First-principles data

TaPtSe2Te2 in Pm, sheet, 1 layer | LDA (remark: doubtful: it includes the strain energy of another functional's geometry) | E_f -0.4 eV atom⁻¹
tetragonal NbRh in P4/mmm, Ti-for-Nb substitution (Ti_Nb), on 1 of 16 sublattice sites | SevenNet-0 (machine-learned potential) | substitution energy -0.7 eV